With revPBE, we obtain for AlIn3 (space group Pm-3m) (remark: doubtful: the cell and its end members may not have kept one structure) a mixing energy relative to Al and In in the Fm-3m structure of 134.7 meV atom⁻¹.